Computed values

[harmonic transition-state theory on r2SCAN+rVV10//rev-vdW-DF2] bond scission in SiCl2I* yielding SiCl2* + I* on hexagonal MoSi2(10-11) terminated by Si atoms (remark: the same calculation in rev-vdW-DF2 missed its lab check on barriers; the surface itself rearranges): log10 of the forward rate constant in s⁻¹ (200 °C) = 11.4, log10 of the forward rate constant in s⁻¹ (300 °C) = 11.6, log10 of the forward rate constant in s⁻¹ (400 °C) = 11.8, log10 of the backward rate constant in s⁻¹ (300 °C, per site at unit coverages) = 4.1
[HSE06 + Boltzmann transport with a constant mean free path] A15 Mo3Os, structure optimized with r2SCAN (remark: the same calculation in r2SCAN missed its lab check; the mean Hall coefficient's sign depends on the scattering that is assumed): ordinary weak-field Hall coefficient at 295 K (negative if electron-like) = 0.364 ×10⁻¹⁰ m³/C
[rev-vdW-DF2//r2SCAN+rVV10] Cl/Si(100)-(2×1) with Cl-Si-Si-Cl dimers, etch step (*Si)2(*SiCl)SiCl + HCl(g) → (*Si)(*SiCl)SiCl2 + *SiH (HCl breaking the Si-Si back bond; biaxially strained by +2%), in-plane cell area of 1.23 nm² (remark: r2SCAN+rVV10 missed its lab check on barriers): activation barrier (from the adsorbed state) = 1.34 eV, transition-state energy (relative to the separated reactants) = 1.19 eV, reverse barrier = 1.18 eV, overall barrier (largest rise from any state to a later one) = 1.34 eV
[r2SCAN+rVV10] adsorbate-free MgO(100), etch step CHF3(g) → CHF2 (on 1 Mg and 1 O) + F (on 1 Mg) (CHF3 breaking its C-F bond), in-plane cell area of 1.41 nm²: highest occupied level of the slab (before the step, relative to vacuum) = -5.46 eV, lowest unoccupied level of the slab (before the step, relative to vacuum) = -1.39 eV, change in the cell's outward dipole (at the transition state, from the surface before the step) = -0.38 e Å
[hybrid DFT (HSE06)] O vacancy with Mg in place of Hf beside it near the interface of amorphous HfO2 on amorphous InGaZnO4, a-HfO2 side of interface 1, d = 0.0 Å (remark: one site in one model; this method missed its lab check): isotropic In-115 hyperfine coupling of the atom with the most spin (charge state -1) = 6910.1 MHz
[r2SCAN+rVV10//rev-vdW-DF2] the reaction CH2NH2* → CH2NH* + H* on Mo(111) (remark: not checked against measurements): reaction energy (each species adsorbed separately) = -0.63 eV
[HSE06-D3(BJ)//r2SCAN+rVV10] (0001) surface of β-Si3N4 terminated by Cl (6.0 nm⁻²) and NH (6.0 nm⁻²), etch step (*N)2(*NH)SiCl + HF(g) → (*N)2(*NH)SiF + HCl(g) (HF replacing Cl), in-plane cell area of 1.50 nm² (remark: r2SCAN+rVV10 missed its lab check on barriers): activation barrier (from the adsorbed state) = 1.80 eV, transition-state energy (relative to the separated reactants) = 1.63 eV, reverse barrier (from the adsorbed products) = 2.33 eV
[DFT (PBEsol)] tetragonal (P42/nmc) HfO2 with Zn on 9.38% of the cation sites and compensating vacancies on 4.69% of the O sites, stress-free, one quasi-random Hf29Zn3O61 cell (remark: the same calculation in r2SCAN+rVV10 missed its lab check; the tetragonal cell is distorted, and is tetragonal only on average): mean static permittivity (at fixed strain) = 25.3, lowest principal static permittivity (at fixed strain) = 22.7, middle principal static permittivity (at fixed strain) = 25.8, highest principal static permittivity (at fixed strain) = 27.5